Calculated properties

* wurtzite GaN, point defect N_i, charge +2, spin 1/2, about C1 symmetry, nucleus: Ga with 4 N at 1.91 to 1.96 Å, 4.64 Å from the atom with the most spin: DD-PBE0 on HSE06 geometries (remark: the isotropic part lacks core polarization) isotropic ⁶⁹Ga hyperfine coupling a 11.1 MHz, axial ⁶⁹Ga hyperfine coupling b (A∥ = a + 2b) 1.46 MHz